{"compound": "alpha-Al2O3", "space_group": "No. 167", "system": "lithium incorporated on the aluminum sublattice (LiAl), overall spin moment 1 μB when the defect charge is +1, 0 μB when it is 0", "method": "r2SCAN", "remark": "the spin is unsure; from an extrapolated curve; such barriers missed their lab check, and real ones can be far lower", "classical capture barrier from the configuration-coordinate curves (hole capture at charge 0) [eV]": 0.12, "Marcus capture barrier (hole capture at charge 0) [eV]": 0.17}
{"compound": "orthorhombic HfO2", "space_group": "No. 29", "system": "carbon incorporated on the oxygen sublattice (CO), 4-coordinate O site, mean O–Hf bond length 2.18 Å, spin-only moments 0 μB (charge +2) and 1 μB (charge +1), charge +2 in a higher-lying local minimum", "method": "HSE06", "remark": "such barriers missed their lab check, and real ones can be far lower", "classical capture barrier from the configuration-coordinate curves (electron capture at charge +2) [eV]": 0.81, "Marcus capture barrier (electron capture at charge +2) [eV]": 0.73, "classical capture barrier from the configuration-coordinate curves (hole capture at charge +1) [eV]": 0.39, "Marcus capture barrier (hole capture at charge +1) [eV]": 0.28}